According to HSE06, the Cl–Sc complex (Cl_O–Sc_Zr) in m-ZrO₂ (charge -1, spin 1/2, on the O site with 3 Zr at a mean 2.09 Å, about C1 symmetry, nucleus: Zr with 7 O at 2.07 to 2.28 Å, 3.14 Å from the atom with the most spin) (remark: not checked against measurements) has a quadrupolar coupling constant of ⁹¹Zr of -9.27 MHz and an asymmetry of the EFG tensor of 0.71.
According to transition-state theory on HSE06-D3(BJ)//r2SCAN+rVV10 with a CCSD(T) cluster correction, the etch step (*O)3Si(OH) + HCl(g) → (*O)2SiCl(OH) + *OH (HCl breaking the Si-O back bond) on α-quartz SiO₂(101̄0) with 7.6 vicinal silanols per 100 Å² (1.31 nm² cell) (remark: r2SCAN+rVV10 missed its lab check on barriers) has a log10 reaction rate (s⁻¹ per free site, from gas, 1 Torr, 25 °C) of -32.8, a log10 reaction rate (s⁻¹ per free site, from gas, 1 Torr, 250 °C) of -17.7, a log10 reaction rate (s⁻¹ per free site, from gas, 1 Torr, 600 °C) of -9.6, a log10 of the rate constant in s⁻¹ for reaction from the adsorbed state at 25 °C of -28.8, a log10 of the rate constant in s⁻¹ for reaction from the adsorbed state at 250 °C of -11.1 and a log10 of the rate constant in s⁻¹ for reaction from the adsorbed state at 600 °C of -1.7.
At the PBEsol level, K interstitial migration in cubic Sc₂O₃ (path: the lowest for long-range travel, charge +1) (remark: a rival form or path lies close; not checked against measurements) shows a pressure derivative of the migration barrier, dE_m/dP of 5.4 Å^3, a strain derivative of the migration barrier for biaxial strain in the (001) plane (tensile positive), minimum over orientations of -167 meV/%, a maximum ∂Em/∂ε_biax over orientations, (001) plane, tensile strain positive of 15 meV/%, a min. dE_m/dε over orientations (uniaxial stress ∥ [110], tensile ε > 0) of -89 meV/% and a maximum strain derivative of the migration barrier over orientations, uniaxial stress along [110] (tensile strain positive) of 34 meV/%.
At the PBE0-D3(BJ)/SMD//B3LYP-D4 level, the aqueous-phase reaction between Br₂ and AlCl₂(NH₂)(H₂O) forming NH₂Br and AlBrCl₂(H₂O) (undissociated molecules at 1 mol/L in pure water, no explicit solvent) (remark: checked against only a few measurements) shows a ΔG at 25 °C of 54.5 kJ mol⁻¹.
At the transition-state theory on HSE06-D3(BJ)//r2SCAN+rVV10 with a ωB97M-V cluster correction level, the reaction N-H* + SiHMe3 → N-SiMe3* + H2 (first ligand exchange) on β-phase Si₃N₄(0001) at coverages of 6.0 NH₂ nm⁻² and 6.0 NH nm⁻² (1.50 nm² cell) (remark: r2SCAN+rVV10 missed its lab check on barriers) shows a log10 reaction rate (s⁻¹ per free site, from the gas, 1 Torr, 100 °C) of -18.9, a log10 reaction rate (s⁻¹ per free site, from the gas, 1 Torr, 200 °C) of -14.9, a log10 reaction rate (s⁻¹ per free site, from the gas, 1 Torr, 300 °C) of -12.2, a log10 reaction rate (s⁻¹ per free site, from the gas, 1 Torr, 400 °C) of -10.4, a log10 of the rate constant (s⁻¹) for reaction from the adsorbed state at 100 °C of -12.0 and a log10 of the rate constant (s⁻¹) for reaction from the adsorbed state at 200 °C of -7.1.
According to CCSD(T)//ωB97X-D3(BJ), e + ZrF₄(C₂H₄) → C₂H₄ + ZrF₄+ + 2e (dissociative ionization, gas phase) (remark: not checked against measurements) has a thermochemical onset at 0 K of 14.44 eV.
At the r²SCAN level, the In–Zr complex (In_Ga–Zr_Ga) in monoclinic Ga₂O₃ (charge +1, on the Ga site with 6 O at 1.94 to 2.07 Å, atom: In with 6 O at 2.06 to 2.23 Å, part of the defect) shows a net Bader charge on In in the ground state of 1.97 e.
According to HSE06 on r2SCAN geometries, a Zn atom (neighbours O at 1.92, 1.96 and 1.97 Å; H at 1.73 Å; nearest metal Zn at 2.86 Å; 1.73 Å from the defect) at interstitial H (charge -1; as H on metal; nearest metals Zn at 1.7 Å, In at 1.9 Å, Zn at 2.9 Å, Zn at 3.3 Å and Zn at 3.4 Å) in amorphous In-Zn mixed oxide with a molar In-to-Zn ratio of 1:1 (remark: such values missed their lab check; a learned potential made the glass; usually not the lowest form at this charge; includes a lasting rearrangement of the glass) has a zinc-67 quadrupolar coupling C_Q of 14.1 MHz and an asymmetry ηQ of the quadrupole coupling tensor of 0.86.
According to r2SCAN+rVV10, a bilayer of WSiGeN4 (N-Ge-N-W-N-Si-N from the bottom) on MoSi2N4 sliding from AbBcBbA BaAcAaB to AbBcBbA CbBaBbC stacking (sites lettered from the bottom, anions in capitals, strained to a common lattice) (remark: not checked against measurements) has an interlayer binding energy (in AbBcBbA BaAcAaB stacking) of 29.56 meV/Å², a sliding barrier (out of AbBcBbA BaAcAaB stacking) of 40.38 meV per unit cell, a sliding barrier per area (out of AbBcBbA BaAcAaB stacking) of 5.480 meV/Å², a sliding barrier (out of AbBcBbA CbBaBbC stacking) of 1.28 meV per unit cell and a peak interlayer shear stress (out of AbBcBbA BaAcAaB stacking) of 1161 MPa.
According to ωB97X-D3(BJ), gaseous BBr(OH)2 has a permanent electric dipole moment (μ) of 0.91 D.
According to RPBE, W-site Al at the commensurate WSi₂(110)/TaN(0001) heterointerface, with tetragonal WSi₂ and Ta-terminated TaN of WC type (one solute atom per 0.71 nm², matched at 4:9 surface cells, rotated by 0.2°, TaN strained by 3.1% and 2.3%) (remark: the same calculation in r2SCAN missed its lab check; an idealized interface, with no sites tried inside the TaN; the conductor would break within itself first) has a Rice-Wang strengthening energy per solute atom (positive = strengthening, negative = embrittling), solute remaining on the WSi₂ surface of -1.15 eV.
At the LDA level, the polar Pca2₁ phase of Hf₀.₅Zr₀.₅O₂ with 3.12 cat.% Sc and 3.12 cat.% P (stress-free, one quasi-random Hf15Zr15ScPO64 cell, uniform polarization reversal with oxygen crossing the cation planes, through Pbcm) (remark: not checked against measurements) shows a polarisation switching barrier of 150.2 meV per formula unit, an energy difference between the reversed and initial states at fixed dopant positions of 2.4 meV per formula unit and a c-axis spontaneous polarization, half the polarization change on switching of 73.5 μC/cm².
According to r2SCAN+rVV10, a ferroelectric o-phase (Pca21) Hf₀.₅Zr₀.₅O₂ (001) layer between two grounded Ti-terminated TiN (111) contacts (8 cation planes thick, ordered alloy, rock-salt TiN strained to fit the film, abrupt single-domain model, polarization counted from cubic fluorite, with Sc in place of all the outermost cations and 1/2 O removed for each outermost cation at its top interface) (remark: not checked against measurements) has an energy asymmetry between the polar states, E(Pup) − E(P_down) of -0.57 J m-2 and a top-electrode bias that makes the up and down polarization states degenerate, to first order of 0.69 V.
At the transition-state theory with Eckart tunneling on r2SCAN-D4//ωB97X-D3(BJ) level, the ligand exchange Ti(CH₃CH(CH₃)O)4 + SiH₂Cl₂ → Ti(CH₃CH(CH₃)O)3Cl + SiH₂ClOCH(CH₃)₂ in the gas phase (remark: not checked against measurements; overstated, as the saddle lies below the reactants) shows a base-10 logarithm of the limiting high-pressure rate constant k∞ in cm³ molecule⁻¹ s⁻¹ at 100 °C of -17.1, a base-10 logarithm of the limiting high-pressure rate constant k∞ in cm³ molecule⁻¹ s⁻¹ at 200 °C of -17.0, a base-10 logarithm of the limiting high-pressure rate constant k∞ in cm³ molecule⁻¹ s⁻¹ at 300 °C of -16.8 and a base-10 logarithm of the limiting high-pressure rate constant k∞ in cm³ molecule⁻¹ s⁻¹ at 400 °C of -16.7.
At the LAK with a full core hole on r2SCAN geometries level, an O atom (of a hydroxyl; neighbours Ga at 1.88 Å (which has 4 O), Ga at 1.88 Å (4 O); H at 1.015 Å; 1.01 Å from the defect) at interstitial H (charge +1; as a hydroxyl; nearest metals Ga at 2.4 Å, Ga at 2.6 Å, Zn at 2.6 Å, Ga at 2.6 Å and Zn at 3.2 Å) in amorphous Ga-Zn oxide (Ga:Zn = 2:1) (remark: such values missed their lab check; a learned potential made the glass) shows a shift in the O K-edge absorption threshold with respect to the same atom without the defect of 1.64 eV and a defect-induced shift of the same atom's O K-edge absorption centroid of 1.27 eV.
At the r²SCAN level, the Sn–Zr complex (Sn_Hf–Zr_Hf) in baddeleyite-type HfO₂ (charge 0, atom: O with 1 Sn at 2.05 Å, 1 Zr at 2.07 Å and 1 Hf at 2.13 Å, 2.0 Å from the defect) shows a net Bader charge on O in the ground state of -1.29 e and a Bader charge difference Δq of O (defective minus pristine crystal) of 0.00 e.
According to rev-vdW-DF2, RuCl₄ adsorbed on Ru/Si-terminated CsCl-type RuSi(110) precovered with 14.4 Si per nm² (0.97 nm² cell) (remark: this method missed its lab check on clean surfaces) has a surface binding energy of the adsorbate, Eb (negative if bound) of -4.13 eV and a weakening of adsorption relative to the clean surface (positive if weaker) of 0.22 eV.
According to rev-vdW-DF2, decomposition of adsorbed Hf(HCl)(NH₂)Cl to adsorbed Hf(NH₂)Cl and adsorbed HCl on Hf/N-terminated HfN(100) (remark: freeing the products takes more than this barrier; a reactant or product has no intact minimum; further bonds break past the saddle) has a breaking Hf-Cl bond distance at the TS of 3.77 angstrom, a magnitude of the imaginary vibrational wavenumber at the saddle point, slab kept rigid of 27 cm^-1, a net Bader charge of the adsorbate at the transition state of -0.31 e and a ZPVE correction to the forward barrier height of -0.01 eV.
According to ωB97M-V//ωB97X-D3(BJ), the ligand redistribution Hf(C₂H₅)Cl₃(g) + Zn(C₂H₅)₂(g) → Hf(C₂H₅)₂Cl₂(g) + Zn(C₂H₅)Cl(g) has an Eckart tunneling correction factor for the highest transition state at 100 °C of 1, an Eckart tunneling correction factor for the highest transition state at 200 °C of 1, an Eckart tunneling correction factor for the highest transition state at 300 °C of 1 and an Eckart tunneling correction factor for the highest transition state at 400 °C of 1.
At the HSE06 on r2SCAN geometries level, an O atom (bonded to 2 In and 2 Zn; 3.28 Å from the defect) at an O vacancy (charge 0; the missing O was bonded to 2 In and 2 Zn; nearest metals In at 1.6 Å, In at 1.9 Å, Zn at 2.3 Å, Zn at 2.7 Å and Zn at 2.9 Å) in amorphous In-Ga-Zn oxide (In:Ga:Zn = 5:1:6) (remark: such values missed their lab check; a learned potential made the glass; the sign means little, as η is near 1) shows a nuclear quadrupole coupling constant C_Q of ¹⁷O of -2.42 MHz.
According to r2SCAN+rVV10, the reaction O-H* + GaMe3 → O-GaMe2* + CH4 (first ligand exchange) on hydroxylated α-Al2O3(0001), with 5.1 terminal OH and 5.1 bridging OH per nm² (1.37 nm² cell) (remark: not checked against measurements; includes a rearrangement after desorption) has a desorption energy E_des of the gaseous product of -0.10 eV.
According to r2SCAN+rVV10, the band of the antisymmetric Si-C stretch of CH3 bonded to Si (mixed with the rock of CH3 bonded to Si; 2 modes per cell) at the reacting site after the step N-H* + SiMe3(NMe2) → N-SiMe3* + HNMe2 on GaN(101̄0) passivated with one NH₂ group on every outermost Ga and one H atom on every outermost N (1.0 nm² cell) (remark: the product may have lower forms) has a bond length averaged over the stretching bonds of 1.876 angstrom, a longitudinal interatomic force constant (Cartesian IFC) of the bond of 14.2 eV/Å² and a band composition (share of the assigned motion) of 60 %.
According to r2SCAN ΔSCF on r2SCAN+rVV10 geometries, an N atom (in C4H12NSi; bonded to 2 C and Si) of reacted SiMe3(NMe2) (split into C4H12NSi (on C) and CH3 (on C)) on diamond(100)-2×1, clean, symmetric-dimer model (coverage 0.99 per nm²) (remark: its lab check passed, but had no case like this; other products may be lower) has an EB(N 1s) (adsorbate-free surface E_vac = 0, calibrated to one experimental line) of 404.09 eV.
According to r2SCAN on r2SCAN+rVV10 geometries, one Ar atom in amorphous Hf2Si2O5N2 (remark: not checked against measurements; a learned potential made the glass; in some cells the energy may include a settling of the glass) has a solution energy at the most stable site (relative to the free gas, negative if bound, median of 5 cells) of 0.46 eV.